Simulation summary

When the recoil ejection of Si(CH3)3 from the surface of amorphous SiO2 carrying 2.1 Me3SiO and 2.1 OH per square nanometre (Si(CH3)3 recoiling as a unit along the outward normal, bound to the surface by 1 Si–O bond, its Si initially 2.09 Å below the uppermost atom, 1.45 nm² supercell at 0 K) is calculated with r²SCAN (remark: a learned potential made the glass), the length of its Si-O bond to the surface (before the kick) is 1.66 Å, the mean Si-C bond length within the group (before the kick) is 1.86 Å, the mean C-H bond length within the group (before the kick) is 1.09 Å, the total Bader charge of the group (before the kick) is 0.84 e, the Bader charge of the kicked Si (before the kick) is 2.89 e and the mean Bader charge of the O bonded to it (before the kick) is -1.63 e.